First-principles data

Compound  Symmetry  System  Theory  Specific surface energy [J m-2]
α-CaSiN2  -  (011) surface  r2SCAN meta-GGA  1.72
Al1 B2 Co1 O6  R-3  (2-1-16) surface, no spin  r2SCAN meta-GGA  1.91
Ca1 O8 Pt6  Pm-3  (100) surface  r2SCAN meta-GGA  1.72
Dy1 Mg2 S3  P-3m1  (10-12) surface  r2SCAN+rVV10  0.73